HSE06-D3(BJ)//r2SCAN+rVV10 run on α-cristobalite SiO₂(101) with a single-silanol density of 4.9 nm⁻², reaction O-ZrCl(OH)2* + H2O → O-Zr(OH)3* + HCl (co-reactant's ligand exchange; following O-H* + ZrCl4 → O-ZrCl3* + HCl and then O-ZrCl3* + H2O → O-ZrCl2(OH)* + HCl and then O-ZrCl2(OH)* + H2O → O-ZrCl(OH)2* + HCl; the grafted Zr is bonded to one O and one OH of the surface), 1.63 nm² supercell (remark: r2SCAN+rVV10 missed its lab check on barriers; the saddle may be that of another motion) finished: E_act (adsorbed reactants → TS) = 0.83 eV, relative energy of the TS (separated reactants = 0) = 0.15 eV, reverse activation barrier E_a,r with respect to the adsorbed products = 0.09 eV, effective barrier with desorption included (largest climb from any state to a later one along the reaction path) = 1.11 eV
ωB97M-V//r2SCAN+rVV10 run on otherwise hydrogen-terminated Si(001) 2x1 surface, reaction GeH3Cl(g) → GeH3* + Cl* (dissociative adsorption) at neighbouring atoms of two dimers in one row (bare Si and bare Si), 2.36 nm² surface cell (remark: r2SCAN+rVV10 missed its lab check on barriers) finished: barrier height referenced to the adsorbed state = 0.22 eV, saddle-point energy relative to the separated reactants = -0.58 eV, energy barrier of the reverse step = 2.72 eV, overall reaction barrier, maximum energy rise from any state to a subsequent state = 0.22 eV
RPBE//r2SCAN+rVV10 run on Ge(111) covered by 1 ML H (one per top Ge atom), etch step (*Ge)3GeBr + HCl(g) → (*Ge)2GeBrCl + *GeH (HCl breaking the Ge-Ge back bond), 1.25 nm² surface cell (remark: r2SCAN+rVV10 missed its lab check on barriers) finished: E(TS) − E(adsorbed state) = 2.33 eV, transition-state energy vs. reactants at infinite separation = 2.31 eV, E_b,rev = 1.21 eV